First-principles data

| Crystal | Space group | Theory | Result | measured |
|---|---|---|---|---|
| As2 Co2 Sr1 | I4/mmm | r²SCAN | density 6.47 g/cm³; energy above competing phases -9 meV/atom; cohesive energy 4.01 eV/atom; states at Fermi level 0.51 per eV per atom | - |
| AcPtGe3 | I4mm | r2SCAN+rVV10 | density 10.20 g/cm³; energy above competing phases -22 meV/atom; cohesive energy 5.24 eV/atom; states at Fermi level 0.24 per eV per atom | - |
| Mg1 Na1 Sb1 | P4/nmm | rev-vdW-DF2 | density 3.43 g/cm³; energy above competing phases -110 meV/atom | - |
| rock-salt CaPo | - | r²SCAN | density 5.92 g/cm³; energy above competing phases -428 meV/atom; cohesive energy 3.77 eV/atom | density 6.04 g/cm³ (halite type) |